Simulation summary

At the r2SCAN meta-GGA level, polar orthorhombic (Pca21) ZrO2 with La on 6.25% of the cation sites and compensating vacancies on 1.56% of the O sites ((111)-oriented film at +1% epitaxial strain, biaxial, one Zr30La2O63 special quasirandom structure, uniform switching through the t-phase) (remark: not checked against measurements; the tetragonal structure is distorted) shows a ferroelectric switching barrier of 43.0 meV per formula unit, an E_reversed − E_initial (dopants fixed in place) of 35.2 meV per formula unit and a ½ΔP on switching, c-axis component of 41.6 μC cm⁻².
At the GGA-PBEsol level, polar orthorhombic (Pca21) HfO2 with Gd on 12.5% of the cation sites and compensating vacancies on 3.12% of the O sites ((001) film, +2% biaxial strain, Hf28Gd4O62 SQS cell, homogeneous polarization switching via Pbcm with O crossing the cation planes) (remark: not checked against measurements) shows a ferroelectric switching barrier of 179.7 meV per formula unit, an E_reversed − E_initial (dopants fixed in place) of 24.8 meV per formula unit and a ½ΔP on switching, c-axis component of 70.3 μC cm⁻².